First-principles data

Calculations on neutral Te on the S site (Te_S) (site 5 of 5) in trigonal W₂Nb₂S₅Te₃ [P3m1] (36 atoms/cell) with r2SCAN+D3(BJ)-ATM yield a density of states within about 0.4 eV of the Fermi level of 0.432 states/eV per atom. Calculations on Co replacing Ni (Co_Ni) in orthorhombic ZrNiSi₂ (zirconium nickel silicide) [Cmcm] (1 out of 8) with BLYP yield a density of states within about 0.4 eV of the Fermi level of 0.266 states/eV per atom. With DFT-r2SCAN, we obtain for Ta replacing vanadium (Ta_V) (next to 6 Al and 6 V) in tetragonal V₅Al₄ intermetallic [I4/mmm] (1 out of 15) a density of states within about 0.4 eV of the Fermi level of 0.601 states/eV per atom. With DFT-PBEsol, we obtain for Bi substituting for Cu in Ca2CuO3 [Immm] (11.1% Bi) a density of states within about 0.4 eV of the Fermi level of 0.153 states/eV per atom. Calculations on hexagonal NbC (niobium carbide) [P6₃/mmc] with DFT-HSE06 yield a density of states within about 0.4 eV of the Fermi level of 0.320 states/eV per atom. With optB88-vdW, we obtain for orthorhombic MoNbS₂Se₂ [Pmm2] a density of states within about 0.4 eV of the Fermi level of 0.539 states/eV per atom. With DFT-r2SCAN, we obtain for neutral Te on the As site (Te_As) (site 1 of 2) in monoclinic Sc₆Sb₂As₃Te [C2/m] (36 atoms/cell) a density of states within about 0.4 eV of the Fermi level of 0.309 states/eV per atom. Calculations on a neutral vacant vanadium site (Va_V) in orthorhombic V₂MoGe₆ (vanadium molybdenum germanide) [C222] (36 atoms/cell) with DFT-r2SCAN yield a density of states within about 0.4 eV of the Fermi level of 0.435 states/eV per atom. Calculations on a neutral vacant Bi site (Va_Bi) (next to 3 Ca and 4 Zn) in triclinic Ca₂Zn₂Bi₃ intermetallic [P-1] (28 atoms/cell) with r2SCAN+rVV10 yield a density of states within about 0.4 eV of the Fermi level of 0.247 states/eV per atom. With rev-vdW-DF2, we obtain for P replacing Ge (P_Ge) (site 14 of 14) in monoclinic ordered Sn₀.₁₂₅Ge₀.₈₇₅ [Pm] (7.14% P-doped) a density of states within about 0.4 eV of the Fermi level of 0.209 states/eV per atom. Calculations on neutral Ag on the Ge site (Ag_Ge) in rhombohedral Ca₄Ag₃Ge (calcium silver germanide) [R-3m] (32 atoms/cell) with DFT-r2SCAN yield a density of states within about 0.4 eV of the Fermi level of 0.452 states/eV per atom. With DFT-PBEsol, we obtain for Hf replacing Au (Hf_Au) in L12 CuAu₃ (16.7% Hf-doped) a density of states within about 0.4 eV of the Fermi level of 0.534 states/eV per atom.